Dy<sub>4</sub>Sb<sub>3</sub> (I-43d) by r2SCAN => crystallographic density D<sub>x</sub> 8.78 g/cm^3, energy above the convex hull of competing phases 41 meV/atom, density of states at the Fermi level 0.94 per eV per atom
Ba<sub>2</sub>Ag<sub>2</sub>Te<sub>3</sub> (R-3m) by r2SCAN => crystallographic density D<sub>x</sub> 5.93 g/cm^3, energy above the convex hull of competing phases 23 meV/atom, E<sub>coh</sub> 3.62 eV atom⁻¹
Cu<sub>2</sub>InGaS<sub>4</sub> (I-4) by r2SCAN => crystallographic density D<sub>x</sub> 4.59 g/cm^3, energy above the convex hull of competing phases 4 meV/atom, E<sub>coh</sub> 3.78 eV atom⁻¹
Tb<sub>2</sub>NiAs<sub>2</sub> (P6<sub>3</sub>/mmc) by r2SCAN => crystallographic density D<sub>x</sub> 8.44 g/cm^3, energy above the convex hull of competing phases 28 meV/atom, density of states at the Fermi level 0.23 per eV per atom
PdAg<sub>7</sub> (Fm-3m) by r2SCAN+rVV10 => crystallographic density D<sub>x</sub> 10.78 g/cm^3, energy above the convex hull of competing phases -1 meV/atom, E<sub>coh</sub> 3.37 eV atom⁻¹, density of states at the Fermi level 0.21 per eV per atom
LiPt<sub>2</sub>Sn<sub>4</sub> (R-3m), NSP calculation by r2SCAN+rVV10 => crystallographic density D<sub>x</sub> 10.21 g/cm^3, E<sub>coh</sub> 4.36 eV atom⁻¹, density of states at the Fermi level 0.358 per eV per atom
TaNbSe<sub>3</sub> (P2<sub>1</sub>/m) by r2SCAN => crystallographic density D<sub>x</sub> 8.24 g/cm^3, energy above the convex hull of competing phases 24 meV/atom, E<sub>coh</sub> 5.33 eV atom⁻¹, density of states at the Fermi level 0.32 per eV per atom
RuSi31B16P16 (C2) by r2SCAN => crystallographic density D<sub>x</sub> 2.80 g/cm^3, energy above the convex hull of competing phases 82 meV/atom, E<sub>coh</sub> 4.94 eV atom⁻¹
TaGa (Pnma) by r2SCAN => crystallographic density D<sub>x</sub> 12.82 g/cm^3, E<sub>coh</sub> 5.65 eV atom⁻¹, density of states at the Fermi level 0.169 per eV per atom
C15 ScIr2 (Fd-3m) by r2SCAN => crystallographic density D<sub>x</sub> 14.32 g/cm^3, E<sub>coh</sub> 6.90 eV atom⁻¹, density of states at the Fermi level 0.606 per eV per atom
tribasic barium phosphate (R-3m) by r2SCAN => crystallographic density D<sub>x</sub> 5.22 g/cm^3, E<sub>coh</sub> 5.89 eV atom⁻¹ [observed: density = 5.25 g/cm³]
Mg3SnV16O36 (I4) by r2SCAN+U => crystallographic density D<sub>x</sub> 4.03 g/cm^3, energy above the convex hull of competing phases 78 meV/atom
Zr<sub>2</sub>BeSi (P2<sub>1</sub>/m) by r2SCAN => crystallographic density D<sub>x</sub> 5.35 g/cm^3, energy above the convex hull of competing phases -3 meV/atom, E<sub>coh</sub> 5.65 eV atom⁻¹, density of states at the Fermi level 0.59 per eV per atom
IrPt (R-3m) by r2SCAN+D4 => crystallographic density D<sub>x</sub> 21.96 g/cm^3, energy above the convex hull of competing phases 25 meV/atom, density of states at the Fermi level 1.23 per eV per atom
Sr<sub>2</sub>P<sub>2</sub>Se<sub>6</sub> (P2<sub>1</sub>/c) by r2SCAN+rVV10 => crystallographic density D<sub>x</sub> 4.42 g/cm^3, energy above the convex hull of competing phases -152 meV/atom, E<sub>coh</sub> 3.86 eV atom⁻¹
Zn<sub>2</sub>TaN<sub>3</sub> (Cmc2<sub>1</sub>) by r2SCAN => crystallographic density D<sub>x</sub> 7.78 g/cm^3, energy above the convex hull of competing phases -107 meV/atom, E<sub>coh</sub> 4.90 eV atom⁻¹
SmPdGa (Pnma) by r2SCAN => crystallographic density D<sub>x</sub> 8.91 g/cm^3, energy above the convex hull of competing phases -32 meV/atom, density of states at the Fermi level 0.56 per eV per atom
Zr<sub>8</sub>C<sub>4</sub>O<sub>3</sub> (C2/m) by r2SCAN => crystallographic density D<sub>x</sub> 6.80 g/cm^3, energy above the convex hull of competing phases 50 meV/atom, E<sub>coh</sub> 7.35 eV atom⁻¹, density of states at the Fermi level 0.34 per eV per atom
Y7InMo8F48 (R-3) by r2SCAN+U => crystallographic density D<sub>x</sub> 3.74 g/cm^3, energy above the convex hull of competing phases 49 meV/atom
Ti<sub>5</sub>Al<sub>2</sub> (C2/m) by r2SCAN => crystallographic density D<sub>x</sub> 4.16 g/cm^3, energy above the convex hull of competing phases 39 meV/atom, E<sub>coh</sub> 4.65 eV atom⁻¹, density of states at the Fermi level 0.69 per eV per atom
Nb<sub>5</sub>S<sub>8</sub> (C2/m) by r2SCAN+rVV10 => crystallographic density D<sub>x</sub> 5.05 g/cm^3, energy above the convex hull of competing phases 40 meV/atom, E<sub>coh</sub> 5.80 eV atom⁻¹, density of states at the Fermi level 0.26 per eV per atom
Ca<sub>2</sub>Ga<sub>2</sub>O<sub>5</sub> (Ima2) by r2SCAN+rVV10 => crystallographic density D<sub>x</sub> 4.62 g/cm^3, energy above the convex hull of competing phases 1 meV/atom, E<sub>coh</sub> 5.44 eV atom⁻¹
Li<sub>5</sub>Ti<sub>3</sub>O<sub>8</sub> (C2) by r2SCAN => crystallographic density D<sub>x</sub> 3.58 g/cm^3, energy above the convex hull of competing phases 12 meV/atom, E<sub>coh</sub> 5.65 eV atom⁻¹
W3Mo (Fm-3m) by PBEsol => crystallographic density D<sub>x</sub> 17.23 g/cm^3, energy above the convex hull of competing phases 3 meV/atom, density of states at the Fermi level 0.52 per eV per atom
Ba<sub>2</sub>Mg<sub>5</sub>Pb<sub>3</sub> (P-4m2) by r2SCAN => crystallographic density D<sub>x</sub> 5.56 g/cm^3, energy above the convex hull of competing phases 29 meV/atom, E<sub>coh</sub> 2.53 eV atom⁻¹, density of states at the Fermi level 0.34 per eV per atom
wolframite nickel tungsten oxide by r2SCAN+U => crystallographic density D<sub>x</sub> 7.91 g/cm^3, energy above the convex hull of competing phases -62 meV/atom
CsTi<sub>2</sub>OSe<sub>2</sub> (P4/mmm) by r2SCAN => crystallographic density D<sub>x</sub> 4.97 g/cm^3, energy above the convex hull of competing phases -40 meV/atom, E<sub>coh</sub> 4.95 eV atom⁻¹, density of states at the Fermi level 0.23 per eV per atom
K<sub>4</sub>Be<sub>3</sub>O<sub>5</sub> (C2/c) by r2SCAN => crystallographic density D<sub>x</sub> 2.49 g/cm^3, energy above the convex hull of competing phases -24 meV/atom, E<sub>coh</sub> 4.62 eV atom⁻¹
Sr<sub>7</sub>Mg<sub>16</sub>TiO<sub>24</sub> (Fmm2) by r2SCAN => crystallographic density D<sub>x</sub> 4.13 g/cm^3, energy above the convex hull of competing phases 127 meV/atom, E<sub>coh</sub> 5.19 eV atom⁻¹
Ca<sub>2</sub>Ag<sub>2</sub>Zn (Immm) by r2SCAN => crystallographic density D<sub>x</sub> 5.08 g/cm^3, energy above the convex hull of competing phases 12 meV/atom, E<sub>coh</sub> 2.57 eV atom⁻¹, density of states at the Fermi level 0.53 per eV per atom
CaMg<sub>6</sub>Ga<sub>2</sub> (P4/mmm) by r2SCAN => crystallographic density D<sub>x</sub> 2.65 g/cm^3, energy above the convex hull of competing phases 8 meV/atom, E<sub>coh</sub> 2.20 eV atom⁻¹, density of states at the Fermi level 0.33 per eV per atom
Y6Ni2Cu (Immm) by PBEsol => crystallographic density D<sub>x</sub> 5.69 g/cm^3, energy above the convex hull of competing phases 26 meV/atom, density of states at the Fermi level 0.92 per eV per atom